hafnon (HfSiO4), substitutional Na impurity at the Hf site (NaHf), Na doping level: 16.7%; sX-LDA; calculated maximum gap around the Fermi energy: 3.373 eV; calculated energy of the lowest unoccupied state relative to the highest occupied state: 0.000 eV; total magnetic moment per cell: 3 μ_B; maximum spin magnetic moment on a single atom: 0.516 μ_B; vs expt.: undoped HfSiO4 (amorphous): band gap 6.0 eV
monoclinic ZnGa2Se2S2 (Pm); PET-MAD-S 1.6 (machine-learned potential) (remark: doubtful: it includes the strain energy of another functional's geometry); energy relative to the composition-weighted average of ZnGa2Se4 and ZnGa2S4 in their R3m forms: 7.661 meV atom⁻¹
trigonal ordered Mg0.5Cd0.25Zn0.25O (P3m1); hybrid DFT (HSE06); calculated band gap: 2.3 eV
tetragonal NpFe2Si2 (I4/mmm); DFT (PBEsol); E_f: -0.4 eV/atom
LaNi3Cu (Imma), neutral Ni vacancy (6-fold site), 30-atom cell, from the pure elements; DFT (r2SCAN); formation enthalpy: 1.0 eV
monoclinic Y3Sc2InN6(100) surface (C2/m), 15.0 Å thick film; DFT (r2SCAN); electron affinity (EA): 2.6 eV
HfTi5N5 (P-1), O substituting for N (site 1 of 3), 1 in 15; DFT (r2SCAN); lattice parameter along the a axis: 4.284 Å; lattice parameter b: 5.271 Å; cell length c: 6.068 Å; average of the 6 shortest interatomic distances from the doping site: 2.231 Å; relative variation of the volume per atom: 0.270 %
Ti5Ta (P-62m), (10-10) surface, 13.0 Å film; DFT (PBEsol); calculated band gap: 0.0 eV